| formula | space group | method | remark | result |
|---|---|---|---|---|
| HfNTe | Pmmn | DFT-HSE06 | - | calculated VBM–CBM gap 0.00 eV |
| MgCu4P3 | P4/mmm | DFT-r2SCAN | - | partial DOS of Cu 3d states at E$_F$ per eV and Cu atom 0.11; partial DOS of P 3p states at E$_F$ per eV and P atom 0.30 |
| Nb3Te | Pm-3n | DFT-r2SCAN | metallic, and in good metals electrons carry most of the heat | carrier thermal conductivity at 300 K according to the Wiedemann–Franz law 22 W/(m K); bulk-to-shear modulus ratio 1.91; longitudinal wave speed c$_L$ 5.70 km s⁻¹; transverse acoustic velocity 3.16 km s⁻¹; average elastic wave velocity v$_m$ 3.52 km s⁻¹; Debye temperature θ$_D$ 398 K; minimum lattice thermal conductivity κ$_{min}$ 0.96 W/(m K) |
| Y$_2$Ir$_2$Si$_2$C | #12 | DFT-r2SCAN | - | reflectance at 450 nm 41 %; reflectance at 550 nm 39 %; reflectance at 633 nm 42 %; reflectance at 650 nm 45 % |